Calculations on rhombohedral Bi3S2Te2 (R-3m) with r²SCAN+rVV10 yield a theoretical density of 7.49 g cm⁻³, an atomization energy per atom of 2.96 eV/atom and a DOS(EF) of 0.34 per eV per atom.
With r2SCAN, we obtain for Mn7ZnN2 (P4/mmm) a theoretical density of 6.54 g cm⁻³, an energy above the lowest-energy combination of other phases of -24 meV atom⁻¹, an atomization energy per atom of 3.72 eV/atom and a DOS(EF) of 0.24 per eV per atom.
With r2SCAN, we obtain for 2H-molybdenum ditelluride (spin-restricted) a theoretical density of 7.20 g cm⁻³ and an atomization energy per atom of 3.69 eV/atom. In the lab, MoTe2 (P63/mmc) shows a density of 7780 kg/m³ and a cohesive energy of 4.05 eV per atom (heats of formation).
With r²SCAN+U, we obtain for MgMnTi2O6 (R3) a theoretical density of 4.25 g cm⁻³ and an energy above the lowest-energy combination of other phases of 3 meV atom⁻¹.
With r2SCAN, we obtain for Gd2Ni2Al (Immm) a theoretical density of 8.05 g cm⁻³, an energy above the lowest-energy combination of other phases of -7 meV atom⁻¹, an atomization energy per atom of 4.65 eV/atom and a DOS(EF) of 0.71 per eV per atom.
With r2SCAN, we obtain for tetragonal Sc5Si4 (P41212) a theoretical density of 3.28 g cm⁻³, an energy above the lowest-energy combination of other phases of 17 meV atom⁻¹, an atomization energy per atom of 5.14 eV/atom and a DOS(EF) of 0.64 per eV per atom.
Calculations on monoclinic As3LiSn2 (Cc) with r²SCAN+rVV10 yield a theoretical density of 4.91 g cm⁻³, an energy above the lowest-energy combination of other phases of 4 meV atom⁻¹ and an atomization energy per atom of 3.21 eV/atom.
Calculations on orthorhombic In3Ni5RhSn3 (Pmm2) with r2SCAN yield a theoretical density of 8.71 g cm⁻³, an energy above the lowest-energy combination of other phases of 33 meV atom⁻¹, an atomization energy per atom of 4.04 eV/atom and a DOS(EF) of 0.52 per eV per atom.
Calculations on tetragonal Ag2Gd (I4/mmm) with r2SCAN yield a theoretical density of 9.49 g cm⁻³, an energy above the lowest-energy combination of other phases of -24 meV atom⁻¹, an atomization energy per atom of 3.50 eV/atom and a DOS(EF) of 0.36 per eV per atom.
Calculations on hexagonal BCa3O3Sb (P63/mmc) with r²SCAN+rVV10 yield a theoretical density of 3.47 g cm⁻³, an energy above the lowest-energy combination of other phases of -37 meV atom⁻¹ and an atomization energy per atom of 5.67 eV/atom.
With r2SCAN, we obtain for orthorhombic MnZn5 (Cmmm) a theoretical density of 7.56 g cm⁻³, an energy above the lowest-energy combination of other phases of 10 meV atom⁻¹, an atomization energy per atom of 1.81 eV/atom and a DOS(EF) of 0.35 per eV per atom.
With r2SCAN, we obtain for Co3Ge4 (C2/m) a theoretical density of 7.90 g cm⁻³, an energy above the lowest-energy combination of other phases of 76 meV atom⁻¹, an atomization energy per atom of 4.24 eV/atom and a DOS(EF) of 0.52 per eV per atom.
With r2SCAN, we obtain for orthorhombic ordered Hg0.75Cd0.25Se (Pmn21) a theoretical density of 7.27 g cm⁻³, an energy above the lowest-energy combination of other phases of 11 meV atom⁻¹, an atomization energy per atom of 1.95 eV/atom and a DOS(EF) of 0.00 per eV per atom.
Calculations on AgGeAsS (R3m) with r2SCAN yield a theoretical density of 5.16 g cm⁻³, an energy above the lowest-energy combination of other phases of 44 meV atom⁻¹, an atomization energy per atom of 3.29 eV/atom and a DOS(EF) of 0.03 per eV per atom.
With r2SCAN, we obtain for orthorhombic NiPdSi2 (Pmc21) a theoretical density of 6.90 g cm⁻³, an energy above the lowest-energy combination of other phases of 29 meV atom⁻¹, an atomization energy per atom of 5.00 eV/atom and a DOS(EF) of 0.25 per eV per atom.
Calculations on orthorhombic Ag2S2SnTe (Imm2) with r²SCAN+rVV10 yield a theoretical density of 5.44 g cm⁻³, an energy above the lowest-energy combination of other phases of 67 meV atom⁻¹ and an atomization energy per atom of 3.31 eV/atom.
Calculations on trigonal Hf2N4Ti3 (P-3m1) with r2SCAN yield a theoretical density of 8.96 g cm⁻³, an energy above the lowest-energy combination of other phases of 64 meV atom⁻¹, an atomization energy per atom of 6.86 eV/atom and a DOS(EF) of 0.38 per eV per atom.
Calculations on monoclinic Ga5Ir2 (C2/c) with r2SCAN yield a theoretical density of 10.71 g cm⁻³, an energy above the lowest-energy combination of other phases of 22 meV atom⁻¹, an atomization energy per atom of 4.48 eV/atom and a DOS(EF) of 0.15 per eV per atom.
With r²SCAN+rVV10, we obtain for W3TeO12 (P1) a theoretical density of 7.40 g cm⁻³, an energy above the lowest-energy combination of other phases of 12 meV atom⁻¹ and an atomization energy per atom of 5.84 eV/atom.
Calculations on monoclinic Al2Se3 (aluminum selenide) (Cc) with r2SCAN yield a theoretical density of 3.84 g cm⁻³, an energy above the lowest-energy combination of other phases of -43 meV atom⁻¹ and an atomization energy per atom of 3.97 eV/atom. Experiment gives it a density of 3.91 g/cm³ (monoclinic). Experiment gives Al2Se3 (phase not stated) a cohesive energy of 3.93 eV per atom (heats of formation).
With r2SCAN, we obtain for NbOCl2 (Immm) (no spin) a theoretical density of 3.28 g cm⁻³ and an atomization energy per atom of 5.04 eV/atom.
With r2SCAN, we obtain for MgZr2In3 (Cmmm) a theoretical density of 7.01 g cm⁻³, an energy above the lowest-energy combination of other phases of -9 meV atom⁻¹, an atomization energy per atom of 3.78 eV/atom and a DOS(EF) of 0.39 per eV per atom.
With r2SCAN, we obtain for Sc5Ge3 (P63/mcm) (no spin) a theoretical density of 4.57 g cm⁻³, an atomization energy per atom of 4.89 eV/atom and a DOS(EF) of 0.546 per eV per atom.
Calculations on tetragonal LiSbZr (P4/nmm) with r2SCAN yield a theoretical density of 6.00 g cm⁻³, an energy above the lowest-energy combination of other phases of 40 meV atom⁻¹, an atomization energy per atom of 4.02 eV/atom and a DOS(EF) of 0.41 per eV per atom.
With r2SCAN, we obtain for orthorhombic Cd2LaPd (Cmcm) a theoretical density of 8.40 g cm⁻³, an energy above the lowest-energy combination of other phases of -54 meV atom⁻¹, an atomization energy per atom of 3.18 eV/atom and a DOS(EF) of 0.41 per eV per atom.
Calculations on orthorhombic B6Fe3Th2 (Cmmm) (spin-restricted) with r2SCAN yield a theoretical density of 9.32 g cm⁻³, an atomization energy per atom of 6.06 eV/atom and a DOS(EF) of 0.695 per eV per atom.
Calculations on cubic F4TiV3 (Pm-3m) (spin-restricted) with r2SCAN yield a theoretical density of 5.06 g cm⁻³, an atomization energy per atom of 3.45 eV/atom and a DOS(EF) of 1.674 per eV per atom.
With r2SCAN, we obtain for orthorhombic MnMoZr (Imma) a theoretical density of 7.91 g cm⁻³, an energy above the lowest-energy combination of other phases of 41 meV atom⁻¹, an atomization energy per atom of 4.96 eV/atom and a DOS(EF) of 0.69 per eV per atom.
Calculations on cubic AgIn2Na3 (Fd-3m) with r2SCAN yield a theoretical density of 4.24 g cm⁻³, an energy above the lowest-energy combination of other phases of -6 meV atom⁻¹, an atomization energy per atom of 2.01 eV/atom and a DOS(EF) of 0.36 per eV per atom.
With r2SCAN, we obtain for trigonal Al35As36Ge (P-3m1) a theoretical density of 4.72 g cm⁻³, an energy above the lowest-energy combination of other phases of 320 meV atom⁻¹, an atomization energy per atom of 3.52 eV/atom and a DOS(EF) of 0.14 per eV per atom.
With r2SCAN, we obtain for ZrTiN2 (P4/mmm) a theoretical density of 6.35 g cm⁻³, an energy above the lowest-energy combination of other phases of 87 meV atom⁻¹, an atomization energy per atom of 6.85 eV/atom and a DOS(EF) of 0.41 per eV per atom.
Calculations on MgSnP2 (I-42d) with r2SCAN yield a theoretical density of 3.40 g cm⁻³, an energy above the lowest-energy combination of other phases of -10 meV atom⁻¹ and an atomization energy per atom of 3.35 eV/atom.